Calculated properties

When Si on Hf's site next to Si on Hf's site in HfO2 [Pca21] (charge +1, spin 1/2, about C1 symmetry, nucleus: Hf with 7 O at 2.03 to 2.29 Å, 3.71 Å from the atom with the most spin) is calculated with r2SCAN on HSE06 geometries (remark: a lower, rearranged state exists; the electron may be partly the host's own; the isotropic part lacks core polarization), the isotropic component of the ¹⁷⁷Hf hyperfine tensor is -5.00 MHz and the dipolar ¹⁷⁷Hf hyperfine coupling constant T (A∥ = a_iso + 2T) is -0.14 MHz.